Calculated properties

Within HSE06 on r2SCAN geometries, an In atom (with a share of the trapped electrons; neighbours O at 2.13, 2.19, 2.21 and 2.29 Å; nearest metal In at 2.81 Å; 1.84 Å from the defect) at an O vacancy (charge 0; the missing O was bonded to 2 In and 1 Ga; nearest metals In at 1.7 Å, In at 1.8 Å, Ga at 2.2 Å, Ga at 2.9 Å and In at 3.4 Å) in low-density non-crystalline InGaZnO4 (mass density 5.24 g/cm³) (remark: such values missed their lab check, which had only other elements; a learned potential made the glass; the sign means little, as η is near 1) is found to have an indium-115 quadrupolar coupling C_Q of -315 MHz and an asymmetry parameter of the nuclear quadrupole interaction of 1.